r²SCAN+rVV10 predicts that Fe5MoGe2 (space group P-4m2) (remark: doubtful: it includes the strain energy of another functional's geometry) has an E_mix (ref. Fe₃Ge and Mo₃Ge, both Pm-3n) of 142.3 meV atom⁻¹.